First-principles data

vdW-DF3-opt1 gives BaZnGa [P63/mmc] (on the lattice of SrZnGa) a density of states within about 0.2 eV of the Fermi level of 0.927 states/eV per atom.